{"compound": "CsK₃H₄O₄", "space_group": "P1, No. 1", "method": "LDA", "remark": "doubtful: it includes the strain energy of another functional's geometry", "energy of mixing from KHO and CsHO in the Cmc21 structure [meV/atom]": 23.88}
{"compound": "Cs₃KH₄O₄", "space_group": "P1, No. 1", "method": "LDA", "remark": "doubtful: it includes the strain energy of another functional's geometry", "energy of mixing from KHO and CsHO in the Cmc21 structure [meV/atom]": 18.11}